Ga4Al3N3P4 (Cm, monoclinic), S-on-N substitution (S_N) (next to 4 Al), sublattice concentration 1/9 by r2SCAN (remark: doubtful) → substitution energy -0.17 eV
Ba3Sr2Ca (Pm) by PET-OMAD-S (machine-learned potential) → shear modulus (Hill average) 5.00 GPa, Young's modulus (Hill average) 12.81 GPa, highest zone-centre vibration of the computed cell 103.3 cm⁻¹, energy of mixing from Ba5Ca and Sr5Ca in the P-62m structure 4.794 meV/atom, Poisson's ratio (Hill average) 0.281, longitudinal speed of sound in a polycrystal 2.242 km/s
Pt3Al (Pm-3m), Rh substituting for Al, 1 in 8 by AM05 (remark: doubtful: it includes the strain energy of another functional's geometry) → substitution energy 3.53 eV
Au4Cu3In (C2/m, monoclinic) by AM05 → density of states within about 0.4 eV of the Fermi level 0.300 states/eV per atom
Sr3NiAl3Ge2 (P-62m, hexagonal) by PBEsol → bulk modulus 59 GPa
gamma-Ti3O5, Si-on-O substitution (Si_O) (site 1 of 3), sublattice concentration 1/20 by BEEF-vdW → density of states within about 0.4 eV of the Fermi level 0.641 states/eV per atom
HfTiAuCu (P4mm), (110) surface, 11.6 Å film by HISS → work function 4.58 eV
PbTi3O7 (P2_1/m, monoclinic), vanadium-on-Ti substitution (site 3 of 3), sublattice concentration 1/12 by r2SCAN → substitution energy 2.14 eV
Au3In2Bi2 (110) surface (C2/m, monoclinic), 4.1 Å thick film by HSE06 (remark: doubtful: the cells may differ in a second way, such as a distortion that only some of them made, so their differences needn't come from the stated change) → work function 4.34 eV
Fe6Al2B (P-62m, hexagonal), neutral Fe-on-Al antisite (Fe_Al), 27 atoms per supercell by PBEsol → density of states within about 0.4 eV of the Fermi level 0.801 states/eV per atom, spin polarisation near the Fermi level -28.54 %, net spin moment of the cell 38.78 μB, largest spin moment on one atom 2.267 μB
Ca4MgAu (F-43m, cubic), Li-on-Mg substitution (Li_Mg), sublattice concentration 1/4 by HSE06 → density of states within about 0.4 eV of the Fermi level 0.710 states/eV per atom
rocksalt ZnO (Fm-3m, cubic), vanadium-on-Zn substitution, dopant: V, 12.5% by r²SCANh → net spin moment of the cell 2.996 μB, largest spin moment on one atom 2.636 μB
Fe3C-type Pt3Si (100) surface, 13.8 Å thick film by PBEsol → work function 5.01 eV
Hf4Zr2S3 (P-1) by r2SCAN → volume 19.6 Å³ per atom
Ti11SbAl4C8 (Pm, monoclinic), two solute atoms near each other by r2SCAN → shortest distance between the two Sb atoms 3.095 Å
CaAg2In (Fm-3m), (110) surface, 7.3 Å film by HSE06 (remark: doubtful) → density of states within about 0.2 eV of the Fermi level 0.370 states/eV per atom
La5GaSe4 (I4/m), (100) surface, 9.6 Å film by r2SCAN → surface energy 0.90 J/m²
Mo2Ga2C (P6_3/mmc, hexagonal), O-on-C substitution (O_C), dopant: O, 12.5% by r2SCAN → density of states within about 0.4 eV of the Fermi level 0.396 states/eV per atom
ordered AgAl0.25Ga0.75S2 (C2, monoclinic) by rMS-RPBEl (remark: doubtful: it includes the strain energy of another functional's geometry) → energy of mixing from AgGaS2 and AgAlS2 in the I-42d structure 0.814 meV/atom
Ba2IrRhSb2F2 (P-4m2, tetragonal) by PBEsol+DMFT → largest lasting moment of a d shell in the paramagnet 0.082 μB, largest instantaneous moment of a d shell 1.023 μB, mass enhancement of the quasiparticles 1.041
Zr3Co2Ga4 (C2/m) by MACE-MPA-0 (machine-learned potential) → formation energy -0.52 eV per atom
HfTeSe4 (P2/m, monoclinic) by r²SCAN+D3(BJ) (remark: doubtful) → hole mass (harmonic mean over directions) 0.286 m_e
Ba5Ag (P4/mmm, tetragonal), Mg-on-Ag substitution (Mg_Ag), sublattice concentration 1/4 by MS-PBEl → substitution energy 0.48 eV
RhCo3Pt (R3m, rhombohedral) by MACE-MPA-0 (machine-learned potential) → lowest optical phonon at the zone centre (negative if imaginary) 55.98 cm⁻¹